First-principles data

Fe4Pt (No. 87), (001) facet / DFT (r2SCAN) / electron work function 4.15 eV
V5SiC2 (No. 140), (102) facet / DFT (r2SCAN) / electron work function 4.21 eV
Ta4Nb4Ru (I4/mmm), (211) surface / DFT (r2SCAN) / electron work function 4.01 eV
SrCdGa3 (No. 119), (112) facet / DFT (r2SCAN) / electron work function 3.89 eV
beta-ZrSi (Cmcm), (111) surface / DFT (PBEsol) / electron work function 4.17 eV
TiMnIr2 (No. 123), (101) facet / DFT (r2SCAN) / electron work function 4.29 eV
LaRhIn2 (No. 63), (021) facet / DFT (r2SCAN) / electron work function 3.54 eV
PrPdSn (P-62m), (10-10) surface / DFT (r2SCAN) / electron work function 2.90 eV
HfTiAl (No. 194), (21-30) facet / DFT (r2SCAN) / electron work function 4.07 eV
Pd7In5 (No. 12), (221) facet / DFT (r2SCAN) / electron work function 4.57 eV
Ta3Ga2 (No. 127), (201) facet / DFT (r2SCAN) / electron work function 4.64 eV
Sc3Cu4Ga4 (Immm), (114) surface / DFT (r2SCAN) / electron work function 4.17 eV
CeCuGe (No. 194), (11-24) facet / DFT (r2SCAN) / electron work function 3.21 eV
LuNiBC (No. 129), (001) facet, no spin / DFT (r2SCAN) / electron work function 3.38 eV
Sr3CuGe2 (No. 62), (201) facet / r2SCAN+rVV10 / electron work function 3.03 eV
ScNiZn (No. 63), (001) facet, no spin / DFT (r2SCAN) / electron work function 3.91 eV
Sc2CdGe2 (No. 127), (310) facet / DFT (r2SCAN) / electron work function 3.96 eV
HfNb2C2 (Immm), (010) surface / r2SCAN+rVV10 / electron work function 3.87 eV
Mg2HfZr2 (No. 139), (001) facet / DFT (r2SCAN) / electron work function 3.00 eV
SrAl5 (No. 191), (21-31) facet / r2SCAN+rVV10 / electron work function 3.72 eV
Zr2CoAs (No. 11), (20-1) facet / DFT (r2SCAN) / electron work function 3.67 eV
C15 TmIr2, (331) facet / DFT (r2SCAN) / electron work function 3.73 eV
γ-ZrH (No. 131), (101) facet / DFT (r2SCAN) / electron work function 3.91 eV
Ti3O (No. 163), (0001) facet / DFT (r2SCAN) / electron work function 4.58 eV